First-principles data

## reaction COOH(a) → CO2(a) + H(a) on IrSi(011), Si termination, b < a < c axis convention
r²SCAN+rVV10//rev-vdW-DF2 results
remark: the same calculation in rev-vdW-DF2 missed its lab check
activation barrier from the adsorbed reactant: 0.61 eV

## reaction Ru(cyclo[C(CH2CH2)CHCHCHCH])(EtCp)* → Ru(EtCp)* + cyclo[C(CH2CH2)CHCHCHCH]* on Ru(10-11)
rev-vdW-DF2 results
remark: this method missed its lab check
activation barrier from the adsorbed reactant: 0.22 eV

## MoOCl4* → MoCl4* + O* on Mo(110) precovered with 7.1 CH3/nm², surface cell area 1.12 nm²
rev-vdW-DF2 results
remark: this method missed its lab check on clean surfaces' barriers; the layer rearranges into a higher form than its reference, and a lower one may exist; the barrier may be too high, as the path starts above the reactants' lowest state
activation barrier from the adsorbed reactant: 0.82 eV

## *Nb(CO)4 → *Nb(CO)3 + *CO on the Si-terminated (10-12) facet of NbSi2
RPBE//rev-vdW-DF2 results
remark: the surface itself rearranges
activation barrier from the adsorbed reactant: 0.29 eV

## the reaction C2H5* → CH3* + CH2* on Si-terminated MnP-type RhSi(011) (axes b < a < c)
RPBE//rev-vdW-DF2 results
activation barrier from the adsorbed reactant: 2.40 eV

## CHNCH* → HCN* + CH* on Al/Ir-terminated IrAl(110)
rev-vdW-DF2 results
remark: this method missed its lab check
activation barrier from the adsorbed reactant: 1.46 eV

## Al(C2H5)2* → Al(C2H5)* + C2H5* on Al/Sc-terminated Al3Sc(111)
rev-vdW-DF2 results
remark: this method missed its lab check
activation barrier from the adsorbed reactant: 0.78 eV

## loss of one H atom from adsorbed CH2NC(CH3)NC to the Ir(111) surface, leaving CHNC(CH3)NC* and H*
RPBE//rev-vdW-DF2 results
activation barrier from the adsorbed reactant: 0.56 eV

## reaction Rh(acac)(cod)* → Rh(cod)* + acac* on Rh(211), acac: acetylacetonate, cod: 1,5-cyclooctadiene
rev-vdW-DF2 results
remark: this method missed its lab check; DFT didn't follow the whole path
activation barrier from the adsorbed reactant: 0.29 eV
energy of the transition state relative to the gas-phase reactant: -2.65 eV

## COOH* → CO* + OH* on W(110)
RPBE//rev-vdW-DF2 results
activation barrier from the adsorbed reactant: 0.40 eV

## reaction C2H4* → 2 CH2* on Al-terminated γ-TiAl(110)
optB88-vdW//rev-vdW-DF2 results
remark: the same calculation in rev-vdW-DF2 missed its lab check
activation barrier from the adsorbed reactant: 0.87 eV
energy of the transition state relative to the gas-phase reactant: 0.64 eV

## reaction acac* → CH3C(O)CHC(CH2)O* + H* on Si-terminated CoSi2(111), acac: acetylacetonate
RPBE//rev-vdW-DF2 results
activation barrier from the adsorbed reactant: 0.81 eV

## reaction Ti(CH3CH(CH3)O)4(NH)* → Ti(CH3CH(CH3)OH)(CH3CH(CH3)O)3N* on N/Ti-terminated TiN(100)
RPBE//rev-vdW-DF2 results
activation barrier from the adsorbed reactant: 1.29 eV

## CHC(a) → C2(a) + H(a) on the Al-terminated (001) face of θ-CuAl2
rev-vdW-DF2 results
remark: this method missed its lab check; the surface itself rearranges
activation barrier from the adsorbed reactant: 0.87 eV

## reaction AlI* → Al* + I* on Al/Ni-terminated NiAl(110) precovered with 3.2 I per nm², surface cell area 0.94 nm²
r²SCAN+rVV10//rev-vdW-DF2 results
remark: the same calculation in rev-vdW-DF2 missed its lab check on clean surfaces' barriers; the barrier may be too high, as the path starts above the reactants' lowest state; an earlier saddle may be higher
activation barrier from the adsorbed reactant: 1.63 eV
reverse activation barrier from the separately adsorbed products: 0.99 eV
energy of the transition state less that on the clean surface, both relative to the gas: 0.62 eV

## reaction chain-C6* → 2 CCC* on Ni/Si-terminated NiSi(111), chain-C6: a chain of bare carbon atoms
rev-vdW-DF2 results
remark: this method missed its lab check; the surface itself rearranges; the barrier may be too low, as DFT didn't follow the whole path
activation barrier from the adsorbed reactant: 1.57 eV

## bond scission in Ta(NH2)(HI)I2* to give Ta(NH2)I2* and HI* on the N-terminated ε-TaN(10-11) slab
r²SCAN+rVV10//rev-vdW-DF2 results
remark: the same calculation in rev-vdW-DF2 missed its lab check; the saddle is mainly another motion than the bond's breaking; further bonds break past the saddle
activation barrier from the adsorbed reactant: 0.08 eV

## formation of Mo(CO)4* and NH* from Mo(NH)(CO)4* on the Mo/N-terminated (001) facet of β-phase Mo2N
optB88-vdW//rev-vdW-DF2 results
remark: the same calculation in rev-vdW-DF2 missed its lab check
activation barrier from the adsorbed reactant: 0.60 eV

## splitting of chemisorbed MoOCl3 into adsorbed MoCl3 and an oxygen adatom on Si-terminated Mo3Si(110)
r²SCAN+rVV10//rev-vdW-DF2 results
remark: the same calculation in rev-vdW-DF2 missed its lab check; the barrier may be too low, as DFT didn't follow the whole path
activation barrier from the adsorbed reactant: 0.72 eV
energy of the transition state relative to the gas-phase reactant: -2.53 eV

## SiFCH3* ⟶ SiCH3* + F* at the Ni-terminated (100) facet of δ-phase Ni2Si (lattice constants b < a < c)
RPBE//rev-vdW-DF2 results
activation barrier from the adsorbed reactant: 0.74 eV

## reaction CN* → C* + N* on Si-terminated tetragonal WSi2(112)
RPBE//rev-vdW-DF2 results
remark: a much lower path may exist
activation barrier from the adsorbed reactant: 2.65 eV

## reaction CH2C* → CH2* + C* on Si-terminated TiSi(210) (axes b < c < a)
optB88-vdW//rev-vdW-DF2 results
remark: the same calculation in rev-vdW-DF2 missed its lab check
activation barrier from the adsorbed reactant: 1.84 eV

## splitting of chemisorbed C2H5 into adsorbed C2H4 and a hydrogen adatom on Al-terminated Al3Ti(110)
rev-vdW-DF2 results
remark: this method missed its lab check
activation barrier from the adsorbed reactant: 1.28 eV

## the reaction MoH2* → MoH* + H* on Si-terminated hexagonal MoSi2(10-11)
RPBE//rev-vdW-DF2 results
remark: the surface itself rearranges; an adsorbed atom has sunk below the surface; the barrier may be far too high, as the path may not begin at the reactant's lowest pose
activation barrier from the adsorbed reactant: 0.28 eV